Simulation summary

Crystal & Case & Method & Remark & Result \\
\hline
gas-phase reaction HfCp2Cl2 + Si(OH)3(Si(OH)3) → Hf(Si(OH)3)Cp2Cl + SiCl(OH)3 & second reactant: a molecular model of an oxygen vacancy, which is an Si-Si bond; surface modeled: silica & r²SCAN-D4//ωB97X-D3(BJ) & not checked against measurements & ΔH of reaction at 298 K 45.1 kJ mol⁻¹ \\
gas-phase reaction between RhCl(PF₃)₂ and SiH₂ yielding the insertion product Rh(SiH₂Cl)(PF₃)₂ & - & r²SCAN-D4//ωB97X-D3(BJ) & the same calculation in ωB97M-V missed its lab check on transition metals' reaction enthalpies & ΔH of reaction at 298 K -303.6 kJ mol⁻¹ \\
gas-phase reaction Al(dmap)I2 → Al(CH3)I2 + CH3N(CH3)CH2CHO & dmap: 1-dimethylamino-2-propoxide & ωB97M(2)//PBE0-D3(BJ) & not checked against measurements & molar reaction enthalpy at 298 K 299.5 kJ mol⁻¹ \\
gas-phase reaction Zn(C2H5)F → ZnF + C2H5 & - & RPBE//PBE0-D3(BJ) & not checked against measurements & molar reaction enthalpy at 298 K 259.3 kJ mol⁻¹ \\